Simulation summary

r²SCAN+rVV10 predicts that a gain peak (mostly the antisymmetric deformation of CH3 bonded to C) in the infrared difference spectrum (after less before, reacting groups only, field normal to the surface, 20 cm-1 line width) of the step Si-H* + Si(nPr)Cl3 → Si-Si(nPr)Cl2* + HCl on (2×1)-reconstructed Si(100) surface with each dimer atom capped by a single H (1.2 nm² surface cell) (remark: the product may have lower forms) has a band position (harmonic approximation) of 1486 cm⁻¹. r²SCAN+rVV10 gives the band of the O-H stretch of OH bonded to two Al (the lower in wavenumber of 2 such; 2 modes per cell) at the reacting site before the step O-H* + Hf(MeCp)2Me(OMe) → O-Hf(MeCp)2(OMe)* + CH4 on α-Al2O3(0001) (hydroxylated, bridging OH: 15.3 nm⁻²) (1.4 nm² surface cell) (remark: such values missed their lab check in r2SCAN+rVV10) a harmonic vibrational frequency (intensity-weighted average) of 3806 cm⁻¹, a fundamental frequency in the Morse oscillator model of 3619 cm⁻¹ and a harmonic frequency with H replaced by D of 2769 cm⁻¹.